Computed values

At the r²SCAN+rVV10 level, Ru substituting for In in zinc-blende InP (F-43m) (1 in 16) shows a substitutional energy of 1.9 eV.
According to r²SCAN+rVV10, gallium on the titanium site (GaTi) in TiZrSe4 (P2/m) (1-in-4 replacement) has a unit cell dimension a of 6.046 Å, a b of 3.694 Å, a c-axis lattice parameter of 6.384 Å, a mean distance between the dopant and its 6 nearest neighbours of 2.619 Å and a volume change per atom of -0.296 %.
At the HISS level, Ga4Ni2ScLu (Amm2) shows a density of states within about 0.4 eV of the Fermi energy of 0.293 states/eV per atom and an E_mix (ref. ScNiGa2 and LuNiGa2, both Cmcm) of 3.940 meV/atom.
According to HISS, a (110) film of CaScAu4 (about 10 Å thick, with Pd for the outermost Au) (remark: doubtful) has a density of states within about 0.2 eV of the Fermi energy of 0.354 states/eV per atom.
According to HLE17, TaZrC2 (P4/nmm) has a density of states within about 0.2 eV of the Fermi energy of 0.273 states/eV per atom.
According to PBEsol, the (100) face of TiHf4C5 (I4/m) (10.8 Å thick film) has a density of states within about 0.2 eV of the Fermi energy of 0.195 states/eV per atom.
At the TPSS level, a sheet of Ta2WMoO11 (R3m) (2 layers) shows an electron effective mass m* of 0.59 m0.
According to HSE06, SnCs2Cl4Br2 (I4/mmm) has a computed HOMO-LUMO energy gap ΔE_HL of 3.284 eV.
According to LDA, the neutral molybdenum vacancy (VMo) (next to 3 S and 3 Se) in Mo2WS3Se3 (P3m1) (cell size N_atoms = 36) (remark: doubtful: the moment doesn't fit the electron count, so bands are partly filled on this k-mesh) has a M_tot per cell of 0.738 μB and a max. atomic spin moment m_s of 0.113 μB.
At the r²SCAN+D3(BJ) level, a sheet of Zr2VSe6 (R-3) (2 layers) shows a computed bandgap energy of 0.0 eV.
According to PBEsol, Rh3NiB2 (C2/m) has a compression modulus of 251 GPa.
According to LDA, the (10-10) face of NaICl2 (P63/mmc) (3.8 Å thick film) has an electron affinity (EA) of 4.1 eV.